Hf2RuZn (#123), neutral Zn antisite on the Ru site (ZnRu), supercell size: 32 atoms | DFT (r2SCAN) | average outward relaxation of the first-neighbor shell around the defect 0.018 Å | largest displacement of a host atom 0.018 Å
IrRh7 (#225) | DFT-PBEsol | electronic DOS in a window of about ±0.4 eV centered on the Fermi energy 1.304 states/eV per atom
BaIr4In6(100) slab (#121), 10.5 Å thick layer | optB88-vdW | workfunction 3.90 eV
picotpaulite (Fe2TlS3), neutral S vacancy (VS) (4-fold site), 24-atom supercell, referenced to the pure elements | DFT-PBEsol (remark: doubtful) | ΔE_f 3.57 eV
ZrTiCu(100) slab (#129), 7.6 Å thick layer | HISS (remark: doubtful: it includes the strain energy of another functional's geometry) | γ_surf 2.16 J m-2
InSbS (C2/m), sheet, 1 layer | r²SCAN+D3(BJ) | mean nearest-neighbour distance 2.621 Å | thickness between the outermost atoms 3.150 Å | unit-cell parameter a 3.995 Å | b 7.865 Å
SmB2C2 (#127) | hybrid DFT (HSE06) | calculated band-gap energy 0.00 eV
CsSrCl3 (cesium strontium chloride) (#127) | hybrid DFT (HSE06) | ΔH_f -2.47 eV/atom
HfTiMoCo(110) slab (#216), 8.8 Å thick layer | rev-vdW-DF2 | electronic DOS in a window of about ±0.2 eV centered on the Fermi energy 1.186 states/eV per atom
Zr2Pt2Ga (C2/c) | DFT-PBEsol | ΔH_f -0.96 eV/atom
Sr5MgIn4(110) slab (#123), 11.4 Å thick layer | HSE12s (remark: doubtful) | electronic DOS in a window of about ±0.2 eV centered on the Fermi energy 0.582 states/eV per atom
D1a WNi4 | HISS | calculated band-gap energy 0.00 eV
YSc3Ni4 (R-3m), neutral Sc-on-Ni antisite (11-fold site), 32-atom cell | DFT (r2SCAN) | electronic DOS in a window of about ±0.4 eV centered on the Fermi energy 0.713 states/eV per atom
RbKCa2Sb2 (#99), neutral Rb vacancy (VRb), supercell size: 24 atoms | DFT-PBEsol | calculated largest spacing between adjacent energy levels near the Fermi level 1.489 eV | calculated gap between the highest occupied and lowest unoccupied levels 0.000 eV
Sc3PdAl3Si2 (P-62m), (10-10) surface, 5.7 Å film | r²SCAN+D3(BJ) | workfunction 3.52 eV
Na2AuSn3 (#194), Cd dopant on a Na site (CdNa) (6-fold site), 1 out of 8 | r²SCAN+rVV10 | ΔE_sub 1.24 eV
Cu2SnTe3 (#8) | BEEF-vdW | electronic DOS in a window of about ±0.4 eV centered on the Fermi energy 0.216 states/eV per atom
V3Rh5 (Amm2) | r²SCAN+rVV10 | electronic DOS in a window of about ±0.4 eV centered on the Fermi energy 0.952 states/eV per atom
CuCr2O4 (copper(II) chromite) (#141), Ga dopant on a Cu site (GaCu), 1 out of 4 | DFT (r2SCAN) | unit-cell parameter a 5.845 Å | unit-cell edge length c 8.408 Å | average distance from the impurity site to the 4 nearest atoms 1.879 Å | change in average atomic volume 0.608 %
Zr3AlN(110) slab (#63), 12.8 Å thick layer | hybrid DFT (HSE06) | workfunction 3.27 eV
HfMoSn3Se10 (#8), free-standing 2D crystal, thickness 1 layer | r²SCAN+rVV10+SOC | electronic DOS in a window of about ±0.2 eV centered on the Fermi energy 0.248 states/eV per atom
CaSc2Zr3N6 (#2), neutral Zr vacancy (VZr) (site 1 of 2), supercell size: 36 atoms | DFT (r2SCAN) | average outward relaxation of the first-neighbor shell around the defect 0.150 Å | largest displacement of a host atom 0.176 Å
Ta3Mo2 (R-3m) | BEEF-vdW | electronic DOS in a window of about ±0.4 eV centered on the Fermi energy 0.773 states/eV per atom
Rb2VSe5 (#5) | DFT-PBEsol (remark: not the ground state) | ΔH_f -0.74 eV/atom